| crystal | symmetry | case | method | result |
|---|---|---|---|---|
| 6R-tantalum(IV) selenide | - | - | r²SCAN+SOC | N(E) within ~0.4 eV of EF 0.527 states/eV per atom |
| cubic ordered W0.5Mo0.5 | #227 | (1 1 1) face, film 10.9 angstroms in thickness | PBEsol | E_vac − EF 4.22 eV |